Computed values

| Crystal | System | Theory | Remark | Smallest bonded Mo–Mo distance [Å] | Longest Mo–Mo bond [Å] | Smallest r(Mo–C) to the adsorbed species [Å] | Maximum Mo–C bond distance to the adsorbate [Å] |
|---|---|---|---|---|---|---|---|
| pristine Mo(110) | surface Mo atom (bonded to 10 Mo, and to 2 C of the adsorbate; 0.1 Å above the adsorbate-free surface's top heavy atom; one of 2 alike) beside intact adsorbed Ru(EtCp)2, at a coverage of 0.89/nm² | r2SCAN+rVV10 | partly dissociated, with a bond stretched by over 18% | 2.70 | 3.20 | 2.29 | 2.66 |